{"compound": "PtZn4", "space_group": "Im-3m", "method": "r2SCAN", "spin polarisation of the current, negative for the minority spin [%]": 0.00, "lowest plasma frequency of any direction [eV]": 1.22, "highest plasma frequency of any direction [eV]": 1.22, "resistivity times mean free path [10⁻¹⁶ Ω m²]": 105.9, "resistivity times mean free path, along the best axis [10⁻¹⁶ Ω m²]": 105.9, "resistivity times mean free path, along the worst axis [10⁻¹⁶ Ω m²]": 105.9}
{"compound": "ScZrN2", "space_group": "P63/mmc", "method": "r2SCAN+rVV10, for the best-conducting or the mean polarisation", "photon energy at which transitions between bands give an ε2 of 1 for the best-conducting or the mean polarisation [eV]": 0.50}
{"compound": "KTe2", "space_group": "Imm2", "method": "r2SCAN+rVV10", "net magnetic moment [μB/atom]": 0.00}
{"compound": "Ba5Bi6O18", "space_group": "R3", "method": "r2SCAN", "volume [Å³/atom]": 15.7}
{"compound": "K3As4OBr2Cl4F7", "space_group": "P1", "method": "HSE06", "net magnetic moment [μB/atom]": 0.00}
{"compound": "ordered W0.8125Mo0.1875", "space_group": "Amm2", "method": "phonons alone in r2SCAN, at 300 K", "mean free path of electrons at 300 K in r2SCAN [nm]": 16.5}
{"compound": "BeCl2", "space_group": "I-43m", "method": "PBE0", "remark": "without LO-TO splitting", "highest zone-center phonon frequency [cm-1]": 623}
{"compound": "Ge2TeI2", "space_group": "R-3m", "method": "r2SCAN+rVV10", "net magnetic moment [μB/atom]": 0.00}
{"compound": "Sr3SnS4", "space_group": "R3m", "method": "PBEsol-1/2", "excess of the least direct gap over the band gap in PBEsol-1/2 [eV]": 0.00}
{"compound": "RbAlV3O8", "space_group": "Cm", "method": "r2SCAN+U", "remark": "the magnetic order is undecided", "net magnetic moment [μB/atom]": 0.23}
{"compound": "ordered MgTe0.5Se0.5 (10-13) surface", "space_group": "P63/mmc", "method": "r2SCAN+rVV10", "surface energy [J/m2]": 0.62}
{"compound": "DyCu4In3O8", "space_group": "R-3m", "method": "r2SCAN+U", "shear modulus [GPa]": 36, "Young's modulus [GPa]": 99}